Computed values

## spinel MgRh2O4, -3% uniaxial strain along [001]
DFT (PBE) results
calculated lowest direct bandgap: 1.155 eV